Calculated properties

amorphous InGaZnO4 generated with a cooling rate of 3 K/ps, O atom (bonded to 3 In and 1 Ga at 1.97 to 2.31 Å), quenched, defect-free, sample ID 2 by HSE06 on r²SCAN geometries (remark: such values missed their lab check; a learned potential made the glass) => ¹⁷O quadrupole coupling C_Q (eQV_zz/h) -2.37 MHz
clean Mo(110) surface, tricarbonyl(cycloheptatriene)molybdenum adsorbed on a full inhibitor layer of bis(dimethylamino)dimethylsilane (bound by SiMe2(NMe2)2 → SiC6H17N2* + ½ H2; 2.0 per nm²), surface cell area 1.54 nm², p = 10 Pa by transition-state theory on rev-vdW-DF2//r²SCAN+rVV10 (remark: not checked against measurements; it binds more strongly between the inhibitors; with estimated vibrations) => lg θeq for molecular adsorption at 250 °C, with no reactions considered -9.2